We ran r2SCAN+rVV10 on monoclinic BiAg3Te4 in C2/m, monoclinic and found that its volume per atom is 27.2 Å³ per atom. We ran r2SCAN+U on triclinic Cr8Sc7BiTe8O48 in P-1, triclinic and found that its volumetric mass density is 5.52 g/cm3 and its ΔE vs. competing phases is 27 meV atom⁻¹.